Computed values

[r2SCAN+rVV10] fluorinated monoclinic HfO2(-111), with 18.3 F per nm², ligand transfer F* + HI → I* + HF, which hands I to a top Hf atom (originally bonded to 5 F and 3 O), 1.31 nm² cell (remark: the starting site has a lower form; the surface is metastable, as it has a lower form): zero-point correction to the activation barrier (from the adsorbed state) = 0.08 eV, zero-point correction to the transition-state energy (relative to the separated reactants) = 0.12 eV, zero-point correction to the adsorption energy before reaction = 0.04 eV, zero-point correction to the reaction energy (from the separated reactants to the separated products) = 0.06 eV
[r2SCAN+rVV10] amorphous Ta2O5 with 4.7×10¹⁴ OH/cm², reaction O-HfCl3* + H2O → O-HfCl2(OH)* + HCl (co-reactant's ligand exchange; following O-H* + HfCl4 → O-HfCl3* + HCl; the grafted Hf is bonded to two O and one OH of the surface), A = 1.27 nm² per surface cell (remark: one patch of a glass that a learned potential made; other bonds change too): zero-point correction to the activation barrier (from the adsorbed state) = -0.03 eV, zero-point correction to the transition-state energy (relative to the separated reactants) = 0.08 eV, zero-point correction to the reaction energy (from the separated reactants to the separated products) = -0.07 eV